Si(100)-(2×1):F with F–Si–Si–F dimers, surface Si atom (bonded to 2 F and 2 Si; 1.5 Å below the adsorbate-free surface's top heavy atom) beside intact adsorbed MoO2Cl2, 0.85 nm⁻² coverage
functional: r2SCAN ΔSCF on r2SCAN+rVV10 geometries
remark: its lab check passed, but had no case like this; a bond of the surface opens
core-level Si 2p3/2 binding energy (from the vacuum level of the adsorbate-free surface, calibrated to one measured line): 107.76 eV
core-level Si 2p3/2 binding-energy shift (relative to the substrate's own line): 2.22 eV
initial-state part of the Si 2p3/2 shift (relative to the substrate's own line): 1.29 eV
final-state (screening) part of the Si 2p3/2 shift (relative to the substrate's own line): 0.93 eV

clean Si-Co-Si trilayer-terminated CoSi2(111), Si atom (in F3Si; bonded to 3 F, and to Co of the surface) of reacted SiF4 (split into F3Si (on Co) and F (on Si)), 0.91 nm⁻² coverage
functional: PBEsol ΔSCF on r2SCAN+rVV10 geometries
remark: its lab check passed, but had no case like this; other products may be lower
core-level Si 2p3/2 binding energy (from the Fermi level, calibrated to one measured line): 101.40 eV
core-level Si 2p3/2 binding-energy shift (relative to the substrate's own line): 1.82 eV

bare NiSi(010), in the setting Pnma, whose b is the shortest axis, surface Si atom (bonded to 4 Ni and Si, and to C of the adsorbate; 0.2 Å above the adsorbate-free surface's top heavy atom) beside intact adsorbed acetone, coverage 0.89 per nm²
functional: RPBE ΔSCF on r2SCAN+rVV10 geometries
remark: its lab check passed, but had no case like this; the thin slab distorts; the surface is metastable, as it has a lower form
core-level Si 2p3/2 binding energy (from the Fermi level, calibrated to one measured line): 99.31 eV
core-level Si 2p3/2 binding-energy shift (relative to the substrate's own line): -0.37 eV

amorphous InGaZnO4 with a surface OH density of 6.9 nm⁻², Si atom (in H8NSi3; bonded to 2 H and N, and to O of the surface) of reacted trisilylamine (split into H8NSi3 (on O) and H (on Ga)), 0.86 nm⁻² coverage
functional: HSE06 ΔSCF on r2SCAN+rVV10 geometries
remark: its lab check passed, but had no case like this; one small patch, and a learned potential made the glass; the surface is metastable, as it has a lower form; other products may be lower
core-level Si 2p3/2 binding energy (from the vacuum level of the adsorbate-free surface, calibrated to one measured line): 106.27 eV

OH-terminated α-cristobalite SiO2(101) bearing 4.9 single Si–OH groups per square nanometer, Si atom (in C4H12NOSi; bonded to O, N and C, and to O of the surface) of the adsorbed product of the step O-SiMe2(NMe2)* + N2O → O-SiMe(NMe2)(OMe)* + N2 (earlier: SiMe2(NMe2)2 binds at O-H and loses NMe2 as HNMe2), 0.61 nm⁻² coverage
functional: r2SCAN ΔSCF on r2SCAN+rVV10 geometries
remark: its lab check passed, but had no case like this; the product may have lower forms
core-level Si 2p3/2 binding energy (from the vacuum level of the adsorbate-free surface, calibrated to one measured line): 107.71 eV
core-level Si 2p3/2 binding-energy shift (relative to the substrate's own line): -0.94 eV
initial-state part of the Si 2p3/2 shift (relative to the substrate's own line): -0.74 eV
final-state (screening) part of the Si 2p3/2 shift (relative to the substrate's own line): -0.20 eV

(2×1)-reconstructed Si0.5Ge0.5(100) with each dimer atom capped by a single H, surface Si atom (bonded to 2 Si and Ge, and to O of the adsorbate; 1.3 Å below the adsorbate-free surface's top heavy atom) beside reacted N2O (split into N2 (with no bond to the surface) and O (on Si)), 0.82 nm⁻² coverage
functional: HSE06 ΔSCF on r2SCAN+rVV10 geometries
remark: one random arrangement of the alloy; other products may be lower
core-level Si 2p3/2 binding energy (from the vacuum level of the adsorbate-free surface, calibrated to one measured line): 104.83 eV
core-level Si 2p3/2 binding-energy shift (relative to the substrate's own line): 0.83 eV

clean (0001)-oriented α-Al2O3 surface, Si atom (bonded to 3 O of the surface) of reacted SiH2 (split into Si (on O) and 2 × H (on Al)), 0.73 nm⁻² coverage
functional: r2SCAN ΔSCF on r2SCAN+rVV10 geometries
remark: its lab check passed, but had no case like this; other products may be lower
core-level Si 2p3/2 binding energy (from the vacuum level of the adsorbate-free surface, calibrated to one measured line): 106.33 eV

bare Co(0001), Si atom (in Cl2Si; bonded to 2 Cl, and to 2 Co of the surface) of reacted SiCl4 (split into Cl2Si (on Co) and 2 × Cl (on Co)), coverage 1.19 per nm²
functional: RPBE ΔSCF on r2SCAN+rVV10 geometries
remark: its lab check passed, but had no case like this; other products may be lower
core-level Si 2p3/2 binding energy (from the Fermi level, calibrated to one measured line): 100.47 eV

monoclinic HfO2(-111) hydroxylated to 2.3 bridged and 2.3 terminal OH groups/nm², Si atom (in Cl5Si2; bonded to 3 Cl and Si) of the adsorbed product of the step O-H* + Si2Cl6 → O-Si(SiCl3)Cl2* + HCl (SiCl3 = trichlorosilyl), 0.76 nm⁻² coverage
functional: HSE06 ΔSCF on r2SCAN+rVV10 geometries
remark: its lab check passed, but had no case like this; the product may have lower forms
core-level Si 2p3/2 binding energy (from the vacuum level of the adsorbate-free surface, calibrated to one measured line): 106.90 eV

clean (-111) face of ZrO2 in the monoclinic phase, Si atom (in C3H10NSi; bonded to N and 3 C) of reacted SiMe3(NHSiMe3) (split into C3H9Si (on O) and C3H10NSi (on Zr)), 0.75 nm⁻² coverage
functional: PBEsol ΔSCF on r2SCAN+rVV10 geometries
remark: its lab check passed, but had no case like this; other products may be lower
core-level Si 2p3/2 binding energy (from the vacuum level of the adsorbate-free surface, calibrated to one measured line): 105.24 eV

bare W(110), Si atom (in Cl2Si; bonded to 2 Cl, and to 4 W of the surface) of reacted Si2Cl6 (split into ClSi (on W), Cl2Si (on W) and 3 × Cl (on W)), coverage 0.88 per nm²
functional: PBEsol ΔSCF on r2SCAN+rVV10 geometries
remark: its lab check passed, but had no case like this; other products may be lower
core-level Si 2p3/2 binding energy (from the Fermi level, calibrated to one measured line): 100.25 eV

clean C54 TiSi2(001) surface, surface Si atom (bonded to 2 Si and 4 Ti, and to 2 Si of the adsorbate; 0.1 Å above the adsorbate-free surface's top heavy atom) beside intact adsorbed Si2H6, 0.64 nm⁻² coverage
functional: r2SCAN ΔSCF on r2SCAN+rVV10 geometries
remark: its lab check passed, but had no case like this; the thin slab distorts; the surface is metastable, as it has a lower form; partly dissociated, with a bond stretched by over 18%; at best metastable, as a reacted form is lower
core-level Si 2p3/2 binding energy (from the Fermi level, calibrated to one measured line): 99.53 eV
core-level Si 2p3/2 binding-energy shift (relative to the substrate's own line): 0.55 eV
initial-state part of the Si 2p3/2 shift (relative to the substrate's own line): 0.48 eV
final-state (screening) part of the Si 2p3/2 shift (relative to the substrate's own line): 0.07 eV

amorphous Si3N4 slab terminated by NH2 (4.3 nm⁻²) and NH (4.3 nm⁻²), Si atom (bonded to 3 Cl and Si, and to N of the surface) of intact adsorbed Si2Cl6, 0.86 nm⁻² coverage
functional: r2SCAN ΔSCF on r2SCAN+rVV10 geometries
remark: its lab check passed, but had no case like this; one small patch, and a learned potential made the glass; the surface is metastable, as it has a lower form
core-level Si 2p3/2 binding energy (from the vacuum level of the adsorbate-free surface, calibrated to one measured line): 106.63 eV
core-level Si 2p3/2 binding-energy shift (relative to the substrate's own line): 1.40 eV
initial-state part of the Si 2p3/2 shift (relative to the substrate's own line): 1.55 eV
final-state (screening) part of the Si 2p3/2 shift (relative to the substrate's own line): -0.15 eV

pristine RuAl (110) facet, Si atom (bonded to O and 3 C) of intact adsorbed SiMe3(OH), 1.00 nm⁻² coverage
functional: r2SCAN ΔSCF on r2SCAN+rVV10 geometries
remark: its lab check passed, but had no case like this; the hole is probably overscreened in this small cell
core-level Si 2p3/2 binding energy (from the Fermi level, calibrated to one measured line): 101.47 eV

clean Ir(111) surface, Si atom (in C4H10NSi; bonded to N, and to 3 Ir of the surface) of reacted SiH3(NEt2) (split into C4H10NSi (on Ir) and 3 × H (on Ir)), 0.98 nm⁻² coverage
functional: r2SCAN ΔSCF on r2SCAN+rVV10 geometries
remark: its lab check passed, but had no case like this; other products may be lower
core-level Si 2p3/2 binding energy (from the Fermi level, calibrated to one measured line): 99.74 eV

Ru(0001), with a quarter layer of O in hcp hollows (2×2), Si atom (bonded to N and 3 C) of intact adsorbed trimethyl(pyrrolidino)silane, coverage 0.99 per nm²
functional: PBEsol ΔSCF on r2SCAN+rVV10 geometries
remark: its lab check passed, but had no case like this; the hole is probably overscreened in this small cell
core-level Si 2p3/2 binding energy (from the Fermi level, calibrated to one measured line): 100.46 eV